Simulation summary

- K₂MgBr₄ in I4/mmm, no. 139: r2SCAN+rVV10 shear modulus 10 GPa, modulus of elasticity in tension 25 GPa
- V₅B₆ in Cmmm, no. 65: DFT (PBEsol) shear modulus 249 GPa, modulus of elasticity in tension 582 GPa
- Hf₄N in Pm3̄m, no. 221: r2SCAN meta-GGA shear modulus 85 GPa, modulus of elasticity in tension 216 GPa
- Ag₂₀Au₁₅Ga in Pmm2, no. 25: r2SCAN meta-GGA shear modulus 25 GPa, modulus of elasticity in tension 71 GPa